Simulation summary

Calculations on the platinum interstitial in aluminium nitride (charge-neutral) with HSE06 yield a distance from Pt to N (the nearest N) of 1.97 Å, a stretching force constant between Pt and N (the nearest N) of 19.7 eV/Å², a distance from Pt to N (the 2nd nearest N) of 2.08 Å, a stretching force constant between Pt and N (the 2nd nearest N) of 12.8 eV/Å², a distance from Pt to Al (the nearest Al) of 2.19 Å and a stretching force constant between Pt and Al (the nearest Al) of 16.3 eV/Å².
Calculations on the platinum interstitial in beta-trisilicon tetranitride (space group P63/m, hexagonal) (charge-neutral) with HSE06 yield a distance from Pt to N (the 3 nearest N) of 2.37 Å and a stretching force constant between Pt and N (the 3 nearest N) of 1.6 eV/Å².